First-principles data

compound & symmetry & method & electronic permittivity by r2SCAN \\
\hline
ZnAl$_3$GeN$_5$ & P222$_1$ & DFT (r2SCAN) & 4.76 \\
Li$_2$GeAs$_2$ & Fdd2 & DFT (r2SCAN) & 9.39 \\
Tl$_3$LaS$_3$ & R$\bar{3}$ & DFT (r2SCAN) & 6.99 \\
Pb$_2$CdS$_3$ & P$\bar{3}$m1 & DFT (r2SCAN) & 11.45 \\
SrMg(TeO$_3$)$_2$ & Pnma & DFT (r2SCAN) & 3.76 \\
ZnBeTe$_2$ & P$\bar{4}$m2 & DFT (r2SCAN) & 7.35 \\
MgAl2Si4C6 & P-3m1 & DFT (r2SCAN) & 6.92 \\
Al$_2$H$_3$F$_3$ & R32 & DFT (r2SCAN) & 2.63 \\